Simulation summary

With PBE0-D3(BJ)//ωB97X-D3(BJ), we obtain for the gas-phase dissociative electron attachment e⁻ + BCl2(OSiMe3) → BCl2⁻ + OSiMe3 (remark: not checked against measurements) a thermochemical threshold at 0 K of 5.13 eV.
Calculations on the band of the symmetric N-C stretch of CH3 bonded to N (mixed with the rock of CH3 bonded to N; 2 modes per cell) at the reacting site before the step O-H* + O-Hf(C5H5)(NMe2)2* → (O)2Hf(C5H5)(NMe2)* + HNMe2 (earlier: HfCp(NMe2)3 binds at O-H and loses NMe2 as HNMe2) on a-SiO2 (4.1 OH/nm²) (1.5 nm² supercell) with DFT (PBEsol) (remark: such values missed their lab check in r2SCAN+rVV10; one small patch, and a learned potential made the glass) yield an ω_harm (intensity-weighted mean) of 941 1/cm.
With DFT (r2SCAN), we obtain for a Ga atom (bonded to 4 O; to 5 O without the defect; 2.47 Å from the defect) at interstitial H (charge +1; as a hydroxyl; nearest metals Zn at 2.4 Å, Ga at 2.5 Å, In at 2.7 Å, Zn at 2.8 Å and Ga at 3.1 Å) in a-In–Ga–Zn–O with cation ratio In:Ga:Zn = 2:1:1 (remark: not checked against measurements; a learned potential made the glass; without the cell's charged background, about 0.2 eV higher per unit of positive charge; with the core hole its sign may differ) an initial-state gallium 1s core-electron binding energy minus its mean value in the film without defects of 0.02 eV and a ΔE_B(Ga 1s, initial state) with respect to the same site in the defect-free cell of 0.24 eV.
With PBE0-D3(BJ), we obtain for gaseous Ni(nacnac)2 (nacnac: N,N'-dimethyl-2,4-pentanediiminato) a μ of 0.03 D, a highest occupied molecular orbital eigenvalue, ε_HOMO of -5.01 eV, a computed H-L gap of 4.55 eV, a ZPE correction to the electronic energy of 1017.4 kJ/mol, a molar entropy under standard conditions of pressure, 298 K of 671 J/(mol K) and a harmonic IR peak position of the most intense band of 1539 1/cm.
With r2SCAN+rVV10, we obtain for an Al atom (in CH3AlCl; bonded to C and Cl, and to 2 O of the surface) of reacted AlMe2Cl (split into CH3AlCl (on O) and CH3 (on O)) on clean amorphous InGaZnO4 surface (surface concentration Γ = 0.86 nm⁻²) (remark: one small patch, and a learned potential made the glass; other products may be lower) a d(Al–C) of 1.93 Å, a d(Al–Cl) of 2.20 Å, a shortest Al–O bond length to the surface of 1.79 Å, a longest Al–O bond length to the surface of 1.82 Å and a perpendicular height above the outermost heavy atom of the adsorbate-free substrate of 0.2 Å.
Calculations on gaseous SiMe3(OH)⁺ (doublet, cation of: hydroxytrimethylsilane) with ωB97X-D3(BJ) yield a ZPE of 3.341 eV.
Calculations on K single atom + V_Te(top) in free-standing 1H-MoTe2 monolayer with rev-vdW-DF2 on r2SCAN+rVV10 geometries (remark: not checked against measurements) yield a penetration barrier from above, relative to the landing site of 5.45 eV and an out-of-plane diffusion barrier across the sheet from the bottom side, from the landing site of 4.87 eV.
Calculations on the Cr + Cu system (two neutral atoms in free space) (state: lowest found, energy reference: free atoms) with scalar-relativistic PBE0 (remark: not checked against measurements) yield an interaction energy at a separation of 2 Å of -0.531 eV and an interaction energy at a separation of 2.2 Å of -1.154 eV.
With ωB97M-V//ωB97X-D3(BJ), we obtain for the gas-phase dissociation SnMe2Cl2 → SnMeCl2 + CH3 (remark: not checked against measurements) a BDE(0 K) of 2.92 eV.
With r2SCAN+rVV10//rev-vdW-DF2, we obtain for the reaction NiO(Cp)* → Ni(Cp)* + O* on Ni(111) (remark: the same calculation in rev-vdW-DF2 missed its lab check) a forward activation barrier from the adsorbed reactant of 0.21 eV.
Calculations on Al(N(CH3)2)3* + TiI4* → Al(N(CH3)2)3I* + TiI3* on the Al-terminated γ-TiAl(110) surface with harmonic transition-state theory on optB88-vdW//rev-vdW-DF2 (remark: the same calculation in rev-vdW-DF2 missed its lab check on barriers; an adsorbed state has a lower form, perhaps behind a barrier; the program warned about an electronic state; close to its periodic image, so may depend on the cell's size; a lower minimum lies just before the saddle) yield a lg(k_f/s⁻¹) at 200 °C, site-normalised, unit coverages of 13.0, a lg(k_f/s⁻¹) at 300 °C, site-normalised, unit coverages of 13.1 and a lg(k_f/s⁻¹) at 400 °C, site-normalised, unit coverages of 13.1.
Calculations on I in place of one Pd atom 1.9 Å below the Pd(100) surface with rev-vdW-DF2 (remark: this method missed its lab check on pure metals) yield a substitutional formation energy E_f (μ_I from gaseous HI minus 1/2 H2, μ_Pd from bulk solid Pd) of -0.03 eV and a segregation energy E_seg with respect to the same type of site at a depth of 3.9 Å (negative if this site is favoured) of -0.13 eV.